DFT results

1. amorphous indium gallium oxide with an atomic In:Ga ratio of 1:2, O atom (bonded to 2 In and 2 Ga; 3.08 Å from the defect) at an O vacancy (charge 0; the missing O was bonded to 2 In and 1 Ga; nearest metals Ga at 1.6 Å, In at 1.9 Å, In at 2.4 Å, Ga at 3.0 Å and Ga at 3.4 Å): LAK on r²SCAN geometries (remark: such values missed their lab check; a learned potential made the glass) ¹⁷O NMR quadrupolar coupling parameter C_Q -1.97 MHz
2. amorphous InGaZnO<sub>4</sub> with a low mass density of 5.53 g cm⁻³, O atom (bonded to 1 Ga and 2 Zn; 2.91 Å from the defect) at an O vacancy holding two H (charge 0; as two H on metals; the missing O was bonded to 2 In and 1 Zn; nearest metals In at 2.0 Å, Zn at 2.1 Å, In at 2.1 Å, Zn at 3.6 Å and Zn at 3.6 Å): HSE06 on r²SCAN geometries (remark: such values missed their lab check; a learned potential made the glass) ¹⁷O NMR quadrupolar coupling parameter C_Q 5.27 MHz
3. amorphous indium gallium oxide with an atomic In:Ga ratio of 1:5, O atom (bonded to 1 In and 3 Ga at 1.93 to 2.11 Å), pristine, quenched model 2: LAK on r²SCAN geometries (remark: such values missed their lab check; a learned potential made the glass) ¹⁷O NMR quadrupolar coupling parameter C_Q 1.51 MHz
4. amorphous In-Zn oxide (In:Zn = 1:1), O atom (of a hydroxyl; neighbours Zn at 2.04 Å (which has 4 O), In at 2.21 Å (6 O), In at 2.25 Å (6 O); H at 1.008 Å; 1.01 Å from the defect) at interstitial H (charge +1; as a hydroxyl; nearest metals In at 2.3 Å, Zn at 2.5 Å, In at 2.6 Å, In at 2.6 Å and In at 2.9 Å): r2SCAN (remark: such values missed their lab check; a learned potential made the glass; the sign means little, as η is near 1) ¹⁷O NMR quadrupolar coupling parameter C_Q 3.78 MHz, electric field gradient asymmetry parameter 0.72
5. amorphous indium gallium oxide with an atomic In:Ga ratio of 1:1, O atom (bonded to 1 In and 2 Ga; 3.55 Å from the defect) at interstitial H (charge -1; as a hydroxyl; nearest metals Ga at 2.4 Å, Ga at 2.5 Å, In at 2.7 Å, In at 2.7 Å and Ga at 2.7 Å): LAK on r²SCAN geometries (remark: such values missed their lab check; a learned potential made the glass; metals trap two of the electrons, and in HSE06 such forms are almost never as stable as charge +1; includes a lasting rearrangement of the glass) ¹⁷O NMR quadrupolar coupling parameter C_Q 4.41 MHz
6. amorphous oxide with a metal composition of In:Ga:Zn = 2:1:1, O atom (bonded to 1 In and 2 Ga; 3.37 Å from the defect) at an O vacancy (charge +2; the missing O was bonded to 1 In, 1 Ga and 2 Zn; nearest metals Zn at 1.9 Å, In at 2.4 Å, Zn at 2.8 Å, Ga at 2.8 Å and Ga at 3.6 Å): r2SCAN (remark: such values missed their lab check; a learned potential made the glass; includes a lasting rearrangement of the glass) ¹⁷O NMR quadrupolar coupling parameter C_Q 3.64 MHz, electric field gradient asymmetry parameter 0.54
7. amorphous indium gallium oxide with an atomic In:Ga ratio of 3:1, O atom (bonded to 4 In; to 3 In without the defect; 3.30 Å from the defect) at interstitial H (charge +1; as a hydroxyl; nearest metals In at 2.7 Å, In at 2.8 Å, In at 2.8 Å, Ga at 3.0 Å and In at 3.2 Å): HSE06 on r²SCAN geometries (remark: such values missed their lab check; a learned potential made the glass; includes a lasting rearrangement of the glass) ¹⁷O NMR quadrupolar coupling parameter C_Q 2.80 MHz
8. amorphous Ga-Zn oxide (Ga:Zn = 2:1), O atom (bonded to 2 Ga and 1 Zn; 3.41 Å from the defect) at an O vacancy (charge +2; the missing O was bonded to 3 Ga; nearest metals Ga at 2.2 Å, Ga at 2.2 Å, Ga at 2.8 Å, Ga at 3.3 Å and Zn at 3.4 Å): LAK on r²SCAN geometries (remark: such values missed their lab check; a learned potential made the glass; includes a lasting rearrangement of the glass) ¹⁷O NMR quadrupolar coupling parameter C_Q 5.38 MHz
9. amorphous oxide with a metal composition of In:Ga:Zn = 3:1:1, O atom (bonded to 2 In, 1 Ga and 1 Zn at 1.85 to 2.25 Å), pristine, quenched model 2: LAK on r²SCAN geometries (remark: such values missed their lab check; a learned potential made the glass) ¹⁷O NMR quadrupolar coupling parameter C_Q 2.88 MHz
10. amorphous oxide with a metal composition of In:Ga:Zn = 2:2:1, O atom (bonded to 1 In and 2 Ga at 1.86 to 2.17 Å), pristine, quenched model 8: r²SCAN with semicore states (remark: such values missed their lab check; a learned potential made the glass) ¹⁷O NMR quadrupolar coupling parameter C_Q 5.62 MHz
11. amorphous oxide with a metal composition of In:Ga:Zn = 1:3:2, O atom (bonded to 1 In, 1 Ga and 1 Zn; 2.51 Å from the defect) at an O vacancy holding one H (charge +1; as H on metal; the missing O was bonded to 3 Ga; nearest metals Ga at 1.7 Å, Ga at 1.9 Å, Ga at 2.0 Å, Zn at 3.5 Å and Zn at 3.5 Å): LAK on r²SCAN geometries (remark: such values missed their lab check; a learned potential made the glass) ¹⁷O NMR quadrupolar coupling parameter C_Q 5.17 MHz
12. amorphous oxide with a metal composition of In:Ga:Zn = 5:1:3, O atom (bonded to 2 In and 1 Ga at 1.84 to 2.29 Å), pristine, quenched model 1: r2SCAN (remark: such values missed their lab check; a learned potential made the glass) ¹⁷O NMR quadrupolar coupling parameter C_Q -3.11 MHz, electric field gradient asymmetry parameter 0.72